Compound & Method & Remark & Breaking Zr-C bond distance at the TS [Å] & Transition-state imaginary-mode wavenumber with immobile slab atoms, sign dropped [1/cm] & Total net Bader charge of the adsorbed species in the TS geometry [e] & Change in forward activation energy on including zero-point energy [eV] \\
\hline
reaction Zr(CH3O)(MeCp)2(CH3)* → Zr(CH3O)(MeCp)(CH3)* + (MeCp)* on Al-terminated D023-ZrAl3(110) & rev-vdW-DF2 & the saddle is mainly another motion than the bond's breaking & 2.41 & 85 & -0.73 & -0.05 \\